Calculations on KNaCuP₂O₇ (P2₁/c, no. 14) with HSE06 yield a computed smallest valence-to-conduction band separation at the same k-point of 4.36 eV.
Calculations on Y₄N₃S (P6₃/mmc, no. 194) with r²SCAN yield a rigidity modulus of 100 GPa, an elastic modulus (E) of 244 GPa, a Poisson's ratio (μ) of 0.22, a mass per unit volume of 5.50 g/cm³, an incompressibility K of 143 GPa and a universal anisotropy of 0.00.
Calculations on K₃InC₁₂O₁₂F₁₈ (P-3, no. 147) with r²SCAN yield an average Bader charge of K of 0.92 e, an average Bader charge of In of 2.07 e, an average Bader charge of C of 1.86 e, an average Bader charge of O of -1.25 e and an average Bader charge of F of -0.67 e.
Calculations on the scandium zirconium nickel telluride Sc₃Zr₃NiTe₂ (P-62m, no. 189) with r²SCAN yield an electron occupation of the 5s subshell per tellurium atom of 1.6, an occupied Te 5s band centre relative to EF of -13.02 eV, an electron occupation of the 5p subshell per tellurium atom of 4.3 and an occupied Te 5p band centre relative to EF of -4.96 eV.